Computed values

r2SCAN+U predicts that BaCs3Cu4O32S8 (P1) has a formation energy per atom of -1.59 eV atom⁻¹.
DFT (PBEsol) predicts that CsGaSe3 (P2_1/c) has a formation energy per atom of -0.77 eV atom⁻¹.